Crystal  Symmetry  Case  Method  Remark  Result
monoclinic C$_{2}$CdN$_{2}$Se$_{2}$  P2$_{1}$/c  -  HSE06+D3(BJ)  doubtful  orientationally averaged effective hole mass (harmonic average) 1.141 m_0
orthorhombic Ag$_{5}$Cr  Cmmm  120° magnetic spiral  GGA-PBEsol  -  average nearest-neighbour interatomic distance 2.840 Å